Ta4Ni3 (space group P6/mmm) / HSE / bulk modulus 227 GPa
Fe2PtPdNi2 (space group P4/mmm) / PET-OMat-S (machine-learned potential) / bulk modulus 159 GPa